{"compound": "trigonal ordered Sn0.25Ge0.75", "space_group": "P-3m1", "system": "+4.5% biaxial strain in the (0001) plane", "method": "GGA-PBEsol", "strain component in the direction normal to (0001) [%]": -1.519}
{"compound": "hexagonal Ti6BSi2", "space_group": "P-62m", "system": "+3% biaxial strain in the (0001) plane", "method": "GGA-PBE", "strain component in the direction normal to (0001) [%]": -2.399}
{"compound": "rhombohedral ordered Zn0.5Cd0.5Ga0.5Al1.5O4", "space_group": "R3m", "system": "-1.5% biaxial strain in the (0001) plane", "method": "GGA-PBEsol", "strain component in the direction normal to (0001) [%]": 1.043}
{"compound": "rhombohedral ScTaC2", "space_group": "R-3m", "system": "+1.6% biaxial strain in the (0001) plane", "method": "GGA-PBEsol", "strain component in the direction normal to (0001) [%]": -0.925}
{"compound": "Sr3Hf2SnO9", "space_group": "P-3m1", "system": "+0.8% biaxial strain in the (0001) plane", "method": "GGA-PBEsol", "strain component in the direction normal to (0001) [%]": -0.638}
{"compound": "TaPtS2Se2", "space_group": "P-3m1", "system": "+0.5% biaxial strain in the (0001) plane", "method": "PBE+D3(BJ)", "strain component in the direction normal to (0001) [%]": -0.471}
{"compound": "rhombohedral InAlO3", "space_group": "R3c", "system": "+0.75% biaxial strain in the (0001) plane", "method": "GGA-PBEsol", "strain component in the direction normal to (0001) [%]": -0.544}
{"compound": "4H-ZnS", "system": "+0.8% biaxial strain in the (0001) plane", "method": "GGA-PBEsol", "strain component in the direction normal to (0001) [%]": -0.518}
{"compound": "trigonal TiMo3N4", "space_group": "P-3m1", "system": "+1% biaxial strain in the (0001) plane", "method": "DFT-LDA", "strain component in the direction normal to (0001) [%]": -0.532}
{"compound": "trigonal Ta3Ti2WN6", "space_group": "P3", "system": "+2.4% biaxial strain in the (0001) plane", "method": "GGA-PBE", "strain component in the direction normal to (0001) [%]": -0.924}
{"compound": "rhombohedral InGaNSb", "space_group": "R3m", "system": "+2% biaxial strain in the (0001) plane", "method": "GGA-PBEsol", "strain component in the direction normal to (0001) [%]": -1.227}
{"compound": "rhombohedral LaAlH6", "space_group": "R-3m", "system": "-0.5% biaxial strain in the (0001) plane", "method": "GGA-PBEsol", "strain component in the direction normal to (0001) [%]": 0.067}
{"compound": "Hg2SSe", "space_group": "P3m1", "system": "+1.2% biaxial strain in the (0001) plane", "method": "GGA-PBE", "strain component in the direction normal to (0001) [%]": -0.953}
{"compound": "ilmenite-type LiAsO3", "space_group": "R-3", "system": "+0.8% biaxial strain in the (0001) plane", "method": "GGA-PBEsol", "strain component in the direction normal to (0001) [%]": -0.217}
{"compound": "trigonal ordered WS0.5Se1.5", "space_group": "P3m1", "system": "-0.75% biaxial strain in the (0001) plane", "method": "PBE+D3(BJ)", "strain component in the direction normal to (0001) [%]": 0.281}
{"compound": "hexagonal Ti2Nb3N5", "space_group": "P-6m2", "system": "+0.8% biaxial strain in the (0001) plane", "method": "DFT-LDA", "strain component in the direction normal to (0001) [%]": -0.256}
{"compound": "hexagonal ordered Pd2Ge0.5Si0.5", "space_group": "P-6", "system": "-2.25% biaxial strain in the (0001) plane", "method": "r²SCAN", "strain component in the direction normal to (0001) [%]": 3.604}
{"compound": "rhombohedral LaYAl2O6", "space_group": "R32", "system": "+1.2% biaxial strain in the (0001) plane", "method": "GGA-PBEsol", "strain component in the direction normal to (0001) [%]": -0.586}
{"compound": "trigonal Ga4Al2N3As3", "space_group": "P3m1", "system": "-2% biaxial strain in the (0001) plane", "method": "r²SCAN", "strain component in the direction normal to (0001) [%]": 1.291}
{"compound": "LiNbNCl", "space_group": "P-6m2", "system": "+1.6% biaxial strain in the (0001) plane", "method": "PBE+D3(BJ)", "strain component in the direction normal to (0001) [%]": -0.329}
{"compound": "MgS", "space_group": "P63mc", "system": "-1.2% biaxial strain in the (0001) plane", "method": "DFT-LDA", "strain component in the direction normal to (0001) [%]": 1.137}
{"compound": "Hf2ZrCr2N5", "space_group": "R3m", "system": "+0.5% biaxial strain in the (0001) plane", "method": "GGA-PBEsol", "strain component in the direction normal to (0001) [%]": -0.418}
{"compound": "hexagonal CuNi3In2", "space_group": "P-6m2", "system": "-1% biaxial strain in the (0001) plane", "method": "GGA-PBEsol", "remark": "doubtful", "strain component in the direction normal to (0001) [%]": 0.758}
{"compound": "trigonal ordered NbW0.5Mo0.5S4", "space_group": "P3m1", "system": "+2% biaxial strain in the (0001) plane", "method": "r2SCAN+D3(BJ)", "strain component in the direction normal to (0001) [%]": -0.583}
{"compound": "CdGeP2", "space_group": "R3m", "system": "+3% biaxial strain in the (0001) plane", "method": "GGA-PBEsol", "strain component in the direction normal to (0001) [%]": -1.904}
{"compound": "trigonal HfMoSeTe3", "space_group": "P3m1", "system": "-1% biaxial strain in the (0001) plane", "method": "rev-vdW-DF2", "strain component in the direction normal to (0001) [%]": 1.056}
{"compound": "rhombohedral Hf2Zr2C3N", "space_group": "R-3m", "system": "+1% biaxial strain in the (0001) plane", "method": "r²SCAN", "strain component in the direction normal to (0001) [%]": -0.477}
{"compound": "Ga2Al3P3As2", "space_group": "R3m", "system": "+0.75% biaxial strain in the (0001) plane", "method": "GGA-PBE", "strain component in the direction normal to (0001) [%]": -0.341}
{"compound": "rhombohedral ordered Si0.5Ge0.5", "space_group": "R3m", "system": "+0.5% biaxial strain in the (0001) plane", "method": "GGA-PBEsol", "strain component in the direction normal to (0001) [%]": -0.206}
{"compound": "Al5P2As3", "space_group": "R3m", "system": "+0.5% biaxial strain in the (0001) plane", "method": "GGA-PBE", "strain component in the direction normal to (0001) [%]": -0.239}
{"compound": "Mo2STe3", "space_group": "P3m1", "system": "+2% biaxial strain in the (0001) plane", "method": "rev-vdW-DF2", "strain component in the direction normal to (0001) [%]": -1.185}
{"compound": "trigonal GeSb4Te7", "system": "+2.4% biaxial strain in the (0001) plane", "method": "rVV10", "strain component in the direction normal to (0001) [%]": -2.535}